LDA gives MgCd5Te6 in C222 a calculated VBM–CBM gap of 0.69 eV.
HSE06 gives B2 MgAg in Pm-3m a calculated VBM–CBM gap of 0.00 eV. As measured, it has a band gap of 0 eV (metallic, no gap).
PBEsol predicts that ordered Cd0.2Mg0.8S0.4Te0.6 in Cm has a Hill-averaged shear modulus G_H of 14.03 GPa, a Hill Young's modulus E_H of 38.00 GPa, a highest phonon frequency at q = 0 for the cell used in the calculation of 339.9 cm-1, a Voigt-Reuss-Hill Poisson ratio ν_VRH of 0.355, a longitudinal wave velocity of the polycrystalline aggregate of 4.056 km/s and a S-wave velocity of the polycrystalline material of 1.925 km/s.
PBEsol predicts that MgMoN2 in P63/mmc (+2.4% biaxial strain in the (11-20) plane) has an energy difference ΔE with respect to the unstrained lattice of 18.66 meV atom⁻¹ and a half-trace of the in-plane stress tensor (compression negative) of 12.73 GPa.
PET-OMat-S (machine-learned potential) gives ordered NiAl0.5Ga0.5 in P4/mmm (in the Pd2AlGa lattice) a frequency of the lowest Γ-point optical mode (negative values denote imaginary frequencies) of 61.31 cm-1.
r2SCAN+SOC predicts that Ta3Mo5 in Fmmm has a density of states within about 0.2 eV of the Fermi energy of 0.492 states/eV per atom.
PBEsol gives TiTaCu2Ge4 in P4mm a compression modulus of 148 GPa.
HSE06 predicts that Pt6SiGe3 in C2/m (+1.6% uniaxial strain along [100]) has a calculated VBM–CBM gap of 0.00 eV.
r2SCAN+D3(BJ)+SOC gives ordered In0.5Ga0.5As0.25Sb0.75 in Cm (at a pressure of 3 GPa) a cell volume per atom of 28.3 Å^3/atom.
HSE12 gives YHfB4 in P6/mmm (remark: without LO-TO splitting) an ω_max(Γ) of 796 cm-1.
PBEsol gives ordered Ta0.5Nb0.5W2 in P-3m1 a density of states within about 0.2 eV of the Fermi energy of 0.426 states/eV per atom, a Hill-averaged shear modulus G_H of 120.9 GPa, a Hill Young's modulus E_H of 317.0 GPa, a C11 of 435.2 GPa, a C12 of 195.7 GPa and a C13 of 208.6 GPa.
HSE06 predicts that FrKF2 in R-3m (under biaxial strain of -1.2% in the (0001) plane) has a calculated minimum direct band gap of 7.103 eV.
SCAN+rVV10 gives ordered InP0.25As0.5Sb0.25 in P-42m a formation energy per atom of -0.23 eV atom⁻¹.
MACE-MPA-0 (machine-learned potential) gives NiSnF6 in R-3 (uniaxial strain ε = -2% along [0001]) (remark: without LO-TO splitting) an ω_max(Γ) of 599 cm-1.
HSE06 gives SrPd2As2 in I4/mmm (on the lattice of SrCo2As2) (remark: doubtful: it relaxed to a cell whose proportions differ from the given one's by over 8%) a calculated VBM–CBM gap of 0.00 eV. When unstrained SrPd2As2 (ThCr2Si2 type, collapsed tetragonal, I4/mmm) is measured, the band gap is 0 eV (a metal, no gap).
HSE06 predicts that NbMo2Si6 in C222 (under biaxial strain of +2% in the (001) plane) has a calculated VBM–CBM gap of 0.00 eV.
HISS+SOC gives La5ScRh2Zn4 in I4mm (remark: doubtful: the cell and its end members may not have kept one structure) a mixing enthalpy with respect to P4/mmm Sc3RhZn2 and P4/mmm La3RhZn2 of 41.48 meV atom⁻¹.
PET-OMat-S (machine-learned potential) gives Mo4Cu3Pt in Cmm2 a frequency of the lowest Γ-point optical mode (negative values denote imaginary frequencies) of -33.91 cm-1.
r²SCAN gives SrLa in P-3m1 (in the CaLa lattice) (remark: doubtful) an average v_F of 2.189 10⁵ m/s.
r2SCAN-L gives InGa3Al3Sb7 in R3m (remark: doubtful: it includes the strain energy of another functional's geometry) a formation energy per atom of -0.23 eV atom⁻¹.
HSE12s gives Fe3InSn2 in P6/mmm (remark: not the ground state) a calculated VBM–CBM gap of 0.00 eV.
LDA predicts that LaLu3S4F4 in Imm2 (remark: doubtful: it includes the strain energy of another functional's geometry) has a formation energy per atom of -3.09 eV atom⁻¹.
HSEsol gives W2Co3Cu in R-3m (in the Nb2Co3Cu lattice) a net magnetization of 1.21 μB/atom.
PBEsol+D3(BJ) predicts that Na2CdCl4 in Cmmm has a cell volume per atom of 23.3 Å^3/atom.
PBEsol predicts that VRh7 in Fm-3m has a formation energy per atom of -0.19 eV atom⁻¹.
r²SCAN predicts that NiAs-type titanium(II) selenide ((11-20) biaxial strain, ε_∥ = +2%, ε_⊥ = 0) (remark: doubtful) has an average v_F of 2.334 10⁵ m/s.
LDA gives LaBiGa2O6 in R3 a cell volume per atom of 11.5 Å^3/atom.
r²SCAN gives Au3VSe4 in P-43m (+1.5% biaxial strain in the (110) plane, other dimensions held) an energy difference ΔE with respect to the unstrained lattice of 2.799 meV atom⁻¹ and a half-trace of the in-plane stress tensor (compression negative) of 1.076 GPa.
HSE06 gives ordered PbS0.4Se0.6 in I4/mmm a formation energy per atom of -0.59 eV atom⁻¹.
r²SCAN predicts that Rb2SeF6 in Fm-3m has a calculated VBM–CBM gap of 4.66 eV.
LDA predicts that A15 trichromium silicide (under biaxial strain of -2% in the (111) plane) has a density of states within about 0.2 eV of the Fermi energy of 0.655 states/eV per atom.
PBE0@PBE gives Zn3S2Se in P3m1 (under biaxial strain of -1.5% in the (0001) plane) a calculated minimum direct band gap of 3.412 eV.